First-principles data

rev-vdW-DF2 predicts that the splitting of surface-bound SiH3Cl into adsorbed SiH2Cl and one hydrogen adatom on the silicon-terminated (110) face of Mo3Si precovered with 5.9 iodine atoms per square nanometer (cell cross-section 1.35 nm^2) (remark: this method missed its lab check on clean surfaces' barriers; the layer rearranges into a higher form than its reference, and a lower one may exist; getting through the layer probably has a higher barrier) has a transition-state energy relative to the adsorbed reactant of 0.71 eV, a reverse activation energy relative to the separately adsorbed products of 0.16 eV and an apparent activation energy relative to the gas-phase reactant of 0.49 eV.

r2SCAN+rVV10 gives an α-In2Se3-structured AlInSSe2 monolayer ordered Se-Al-S-In-Se from its bottom face (reversed form (fourfold metal above) on the polar form's lattice, polar form being the one with its fourfold metal below) (remark: not checked against measurements) a VBM at K relative to the vacuum level above of -5.413 eV and an EC(Γ) − E_vac,top of -3.535 eV.

transition-state theory on RPBE with PBEsol's prefactor gives a single Ta atom adsorbed on the Pt(111) surface at a biaxial tensile strain of 1.5% (remark: not checked against measurements) a site-to-site jump frequency per path along the easiest direction at 25 °C of 2.4e+07 s⁻¹, a site-to-site jump frequency per path along the easiest direction at 100 °C of 2.6e+08 s⁻¹, a site-to-site jump frequency per path along the easiest direction at 250 °C of 3.9e+09 s⁻¹ and a site-to-site jump frequency per path along the easiest direction at 400 °C of 1.8e+10 s⁻¹.

transition-state theory on HSE06-D3(BJ)//r2SCAN+rVV10 gives the etch step (*O)3SiF + HF(g) + H2O(g) → (*O)2SiF2 + *OH + H2O(g) (HF breaking the Si-O back bond, with H2O as the proton's relay; once the site has reacted with 1 HF) on α-quartz SiO2(0001) with a bare, siloxane-reconstructed surface (supercell cross-section 1.44 nm²) (remark: r2SCAN+rVV10 missed its lab check on barriers; the products lie above the transition state) a log10 of the rate constant in s⁻¹ for passage from the adsorbed state through the TS at 25 °C of -0.3, a log10 of the rate constant in s⁻¹ for passage from the adsorbed state through the TS at 250 °C of 4.6 and a log10 of the rate constant in s⁻¹ for passage from the adsorbed state through the TS at 600 °C of 7.1.

RPBE//rev-vdW-DF2 gives the reaction Cu(hfac)(vtms)(g) + 7/2 [AlH(CH3)2]2(g) → CuAl2(s) + Al(hfac)(CH3)2(g) + 4 Al(CH3)3(g) + vtms(g) + 7/2 H2(g) (hfac: hexafluoroacetylacetonate, vtms: vinyltrimethylsilane, SiC5H12) (remark: this method missed its lab check, putting depositions too far uphill) an E_elec(products) − E_elec(reactants) of -0.39 eV, a Gibbs free energy of reaction at 200 °C and 1 bar partial pressure of each gas of -4.08 eV, a Gibbs free energy of reaction at 300 °C and 1 bar partial pressure of each gas of -4.79 eV and a Gibbs free energy of reaction at 400 °C and 1 bar partial pressure of each gas of -5.50 eV.

hybrid DFT (HSE06) gives substitutional F on the O site in amorphous Ga-Zn-O (Ga:Zn = 5:1) (O site, pre-defect bonds to Ga of 1.79/1.88/1.91 Å, EF = EC, vs. ½F2 and ½O2) (remark: a learned potential made the glass; not checked against measurements; one site in one model; it settled at another place or with other bonds) a defect formation energy, q = +1 of 0.49 eV.

DFT (r2SCAN) predicts that an O atom (neighbours Zn at 1.88 Å (which has 4 O), In at 2.02 Å (5 O), In at 2.08 Å (6 O); 3.49 Å from the defect) at an O vacancy (charge +2; the missing O was bonded to 4 In; nearest metals In at 2.3 Å, In at 2.7 Å, In at 2.7 Å, In at 2.9 Å and In at 3.5 Å) in amorphous In-Zn-O with In:Zn = 5:1 (remark: not checked against measurements; a learned potential made the glass; includes a lasting rearrangement of the glass; without the cell's charged background, about 0.2 eV higher per unit of positive charge; with the core hole its sign may differ) has an O 1s XPS binding energy shift (initial-state approximation) referenced to the mean of all O sites in the defect-free film of -0.25 eV and an O 1s binding energy shift in the initial-state approximation, relative to the same atom without the defect of -0.64 eV.

B3LYP-D4/C-PCM with 12 explicit outer waters gives aqueous [Sn(NO3)2(H2O)2] (roughly pentagonal pyramidal, singlet, ligand bound by 4 O; ligand, in any protonation state: nitrate) a ⟨r(Sn–O_lig)⟩ of 2.599 Å, a mean tin–oxygen distance for inner-sphere water ligands of 2.478 Å, a count of donated hydrogen bonds to outer-sphere water of 4 and a number of hydrogen bonds accepted from outer-sphere water molecules of 5.